| compound | case | functional | remark | shortest N_ads–Y_surf bond distance [Å] | shortest W_ads–O_surf bond distance [Å] | largest Δd(W-N) on adsorption [Å] | largest Δd(C-N) on adsorption [Å] | largest Δd(C-H) on adsorption [Å] |
|---|---|---|---|---|---|---|---|---|
| W(NtBu)2(NMe2)2 adsorbed on hydroxylated bixbyite Y2O3(111), with 3.1 bridging OH per nm² | coverage 0.52 per nm², intact | r2SCAN+rVV10 | a bond of the surface opens | 2.50 | 2.08 | 0.192 | 0.036 | 0.013 |